Calculated properties

At the BEEF-vdW on rev-vdW-DF2 geometries level, an ordered monolayer of the phosphonic acid C11H25O4P (R-PO(OH)2 → RPO3H* + ½ H2, R = 11-hydroxyundecyl) on bare Al(111) surface (packing density 3.63 molecules/nm², 1 per supercell) (remark: not checked against measurements; a thicker slab binds a little more weakly) shows a SAM formation energy per molecule vs the unfunctionalized surface and gas-phase precursor (negative if exothermic) of -2.96 eV.
According to optB88-vdW on rev-vdW-DF2 geometries, an ordered monolayer of the thiol C11H22S (R-SH → RS* + ½ H2, R = undec-10-enyl) on bare Cu(100) surface (packing density 5.26 molecules/nm², 2 per supercell) (remark: not checked against measurements; without the metal adatoms that real thiolates bind) has a SAM formation energy per molecule vs the unfunctionalized surface and gas-phase precursor (negative if exothermic) of -2.56 eV.
According to r2SCAN+rVV10 on rev-vdW-DF2 geometries, an ordered monolayer of the phosphonic acid C2H7O3P (R-PO(OH)2 → RPO3H* + H*, R = ethyl, H* on a surface anion) on clean GaN(10-10) surface (packing density 2.43 molecules/nm², 2 per supercell) (remark: not checked against measurements; protons moved, so the layer isn't quite the equation's product) has a SAM formation energy per molecule vs the unfunctionalized surface and gas-phase precursor (negative if exothermic) of -5.63 eV.
At the r2SCAN+rVV10 on rev-vdW-DF2 geometries level, an ordered monolayer of the alcohol C10H5F17O (R-OH → RO* + ½ H2, R = 1H,1H,2H,2H-perfluorodecyl) on bare Pt(111) surface (packing density 3.75 molecules/nm², 1 per supercell) (remark: not checked against measurements) shows a SAM formation energy per molecule vs the unfunctionalized surface and gas-phase precursor (negative if exothermic) of -0.50 eV and a bare-surface work function Φ0 of 5.84 eV.
At the BEEF-vdW on rev-vdW-DF2 geometries level, an ordered monolayer of the thiol C11H24OS (R-SH → RS* + ½ H2, R = 11-hydroxyundecyl) on bare Ir(111) surface (packing density 4.49 molecules/nm², 2 per supercell) (remark: not checked against measurements; a thicker slab probably binds a little more strongly) shows a SAM formation energy per molecule vs the unfunctionalized surface and gas-phase precursor (negative if exothermic) of -2.10 eV.
According to BEEF-vdW on rev-vdW-DF2 geometries, an ordered monolayer of the thiol C2H6S (R-SH → RS* + H*, R = ethyl, H* on a surface anion) on bare AlN(10-10) (4.32 molecules per nm², 2 per cell) (remark: not checked against measurements) has a SAM formation energy per molecule vs the unfunctionalized surface and gas-phase precursor (negative if exothermic) of -2.79 eV.
At the rev-vdW-DF2 level, an ordered monolayer of the carboxylic acid C7HF5O2 (R-COOH → RCOO* + H*, R = pentafluorophenyl, H* on a surface anion) on bare anatase TiO2(101) slab (packing density 2.58 molecules/nm², 1 per supercell) (remark: not checked against measurements) shows a SAM formation energy per molecule vs the unfunctionalized surface and gas-phase precursor (negative if exothermic) of -1.72 eV and an area-normalized reaction energy with respect to the uncoated substrate and the vapor (negative values favorable) of -4.4 eV/nm².
At the optB88-vdW on rev-vdW-DF2 geometries level, an ordered monolayer of the amine C10H6F17N (R-NH2 → RNH2*, R = 1H,1H,2H,2H-perfluorodecyl) on bare Rh(111) surface (packing density 2.68 molecules/nm², 1 per supercell) (remark: not checked against measurements) shows a SAM formation energy per molecule vs the unfunctionalized surface and gas-phase precursor (negative if exothermic) of -2.39 eV.
According to r2SCAN+rVV10 on rev-vdW-DF2 geometries, an ordered monolayer of the phosphonic acid C12H11O3P (R-PO(OH)2 → RPO3H* + ½ H2, R = biphenyl-4-yl) on clean RuAl(110) surface (packing density 3.99 molecules/nm², 2 per supercell) (remark: not checked against measurements; r2SCAN+rVV10's magnetism here may be an artefact) has a SAM formation energy per molecule vs the unfunctionalized surface and gas-phase precursor (negative if exothermic) of -2.69 eV and a bare-surface work function Φ0 of 4.81 eV.
According to optB88-vdW on rev-vdW-DF2 geometries, an ordered monolayer of the phosphonic acid C12H24F3O3P (R-PO(OH)2 → RPO3H* + ½ H2, R = 12,12,12-trifluorododecyl) on bare Ni(111) surface (packing density 3.21 molecules/nm², 1 per supercell) (remark: not checked against measurements) has a SAM formation energy per molecule vs the unfunctionalized surface and gas-phase precursor (negative if exothermic) of -2.96 eV.